When H<sub>14</sub>SiC<sub>4</sub>N<sub>2</sub>F<sub>6</sub> (space group P-1) is calculated with DD-r²SCANH, the theoretical VBM–CBM gap is 12.1 eV.

We ran HSE06 with spin-orbit coupling where it matters, averaged at 300 K, over all directions on In<sub>2</sub>SiTe<sub>4</sub> (space group I-4) and found that its HSE06 mean hole effective mass m<sub>h</sub>* is 0.90 m0.

When Zn<sub>2</sub>Cd<sub>3</sub>TeSe<sub>4</sub> (space group Imm2) is calculated with r²SCAN, the average volume per atom is 27 Å^3/atom.

When Ta2Pt3S8 (space group Pbam) is calculated with HSE06, the theoretical minimum direct band gap is 1.41 eV and the theoretical SOC-corrected band gap is 1.16 eV.

When the (10-17) surface of Sc<sub>2</sub>N (space group R-3m) is calculated with r²SCAN, the electron work function is 3.0 eV.

We ran r²SCAN on the (100) surface of GaIrNb<sub>6</sub> (space group Pm-3) and found that its surface energy is 2.4 J m⁻².

We ran the study of a defect (r²SCAN+rVV10, against HSE06's band edges) on Ca on Ga's site in Ga7Te10 (space group R32) and found that its defect formation energy at mid-gap under the most favorable growth conditions is 0.89 eV.

When HoCoGa3Ge (space group I4mm) is calculated with r²SCAN+rVV10, the formation energy is -0.5 eV/atom.

When LaCuZnP2 (space group P3m1) (anion: P) is calculated with r²SCAN, the hydrolysis reaction energy ΔE for PH<sub>3</sub> generation is -1.29 eV per H₂O.

When Eu<sub>4</sub>As<sub>2</sub>O (space group I4/mmm) is calculated with r²SCAN, the largest local moment is 6.82 μ_B, the volume magnetization μ<sub>0M</sub> is 1.82 T, the magnitude of the spin polarization at the Fermi level is 99 % and the energy gain of the FM state over the most stable alternative spin configuration is 9 meV per magnetic atom.

When Ni<sub>3</sub>Ca<sub>4</sub>C<sub>4</sub>N (space group C2/m) is calculated with r²SCAN, the G is 37 GPa and the elastic modulus is 98 GPa.

We ran r²SCAN+rVV10 on Li2TiSiO5 (space group P4/nmm) and found that its splitting between the lowest and next conduction bands at the conduction band minimum is 0.00 eV, its closest approach in energy of the top valence band to the next lower band around the VBM is 0.63 eV, its smallest principal effective mass of holes is 1.30 m0, its largest principal effective mass of holes is 2.90 m0, its absolute VBM offset between spin channels is 0.00 eV and its energy separation to the next band at the valence band maximum is 0.83 eV.

When Mn<sub>2</sub>CoO<sub>3</sub> (space group P-3m1) is calculated with r²SCAN+U, the total magnetic moment per atom is 0.0 μB/atom.

We ran r²SCAN on Co<sub>6</sub>Fe (space group C2/m) and found that its G is 110 GPa and its elastic modulus is 279 GPa.

When PdAl2 (space group Fm-3m) is calculated with r²SCAN, the theoretical density is 5.18 g/cm3, the energy relative to competing phases is 39 meV per atom, the cohesive energy per atom is 4.39 eV/atom and the electronic density of states at the Fermi level N(E<sub>F</sub>) is 0.37 per eV per atom.

We ran r²SCAN on the (11-21) surface of hexagonal nickel nitride (non-spin-polarized) and found that its surface energy is 1.7 J m⁻².

When HoSeBr (space group Pmmn) is calculated with r²SCAN+D4, the theoretical density is 5.85 g/cm3 and the energy relative to competing phases is -6 meV per atom.

We ran the study of a defect in DD-RSH-CAM (with r²SCAN's lattice and size correction) on a Na<sub>Zn</sub> center in V<sub>2</sub>Zn<sub>4</sub>O<sub>9</sub> (space group P2<sub>1</sub>) and found that its donor ionisation energy E<sub>C</sub> − E<sub>D</sub> calculated with DD-RSH-CAM is 4.92 eV, its DD-RSH-CAM acceptor ionisation energy of the defect, measured from the valence band edge is 2.08 eV and its deepest defect level from the nearest band edge (DD-RSH-CAM) is 2.08 eV.

We ran r²SCAN on the (10-12) surface of AlB2-type zirconium diboride and found that its electron work function is 3.9 eV. Measurements on ZrB2 (P6/mmm) find a work function of 3.67 eV (extrapolated to 0 K; increases linearly with temperature, thermionic emission).

We ran vdW-DF3-opt2 on Ta2Te3 (space group C2/m) and found that its theoretical VBM–CBM gap is 0.0 eV.

When the (010) surface of ZrPbO<sub>4</sub> (space group P2/c) (on: cation) is calculated with r²SCAN, the adsorption energy for H<sub>2</sub>O bound to a cationic metal or metalloid centre is -0.97 eV, the adsorption energy for NH<sub>3</sub> bound to a cationic metal or metalloid centre is -1.07 eV and the ΔΔE_ads(H<sub>2</sub>O − NH<sub>3</sub>) at a metal/metalloid ion site is 0.09 eV.

We ran r²SCAN on the (001) surface of AgCu<sub>8</sub> (space group I4/mmm) and found that its surface energy is 1.2 J m⁻².

We ran r²SCANh on SnZn<sub>16</sub>Si<sub>7</sub>O<sub>32</sub> (space group I-4) and found that its theoretical SOC-corrected band gap is 3.99 eV, its theoretical density is 4.84 g/cm3 and its energy relative to competing phases is 40 meV per atom.

When Y2HfO5 (space group Cmcm) is calculated with r²SCAN, the theoretical density is 5.84 g/cm3, the energy relative to competing phases is 50 meV per atom and the cohesive energy per atom is 7.43 eV/atom.

When RuFe<sub>3</sub>Sc<sub>2</sub> (space group P6<sub>3</sub>/mmc) is calculated with r²SCAN, the average volume per atom is 15 Å^3/atom.

When the (102) surface of AlZn<sub>2</sub>AgTe<sub>4</sub> (space group I-42m) is calculated with r²SCAN+rVV10, the surface energy is 0.5 J m⁻².

When NiNb<sub>48</sub>Si<sub>15</sub> (space group P1) is calculated with r²SCAN, the formation energy is -0.5 eV/atom.

When the (213) surface of ZnAg<sub>2</sub>GeTe<sub>4</sub> (space group I-4) is calculated with r²SCAN (remark: may be polar), the surface energy is 0.4 J m⁻².

When Sm<sub>2</sub>O<sub>2</sub>Te (space group I4/mmm) is calculated with r²SCAN+rVV10 (remark: 4f moments left out), the total magnetic moment per atom is 0.0 μB/atom.

When Hf<sub>3</sub>YN<sub>4</sub> (space group R-3m) is calculated with r²SCAN, the average volume per atom is 12 Å^3/atom.

When Ta<sub>12</sub>GaBi<sub>3</sub>O<sub>36</sub> (space group Cm) is calculated with r²SCANh, the total magnetic moment per atom is 0.0 μB/atom.

When the (101) surface of AuNb (space group P4/nmm) is calculated with r²SCAN, the electron work function is 4.2 eV.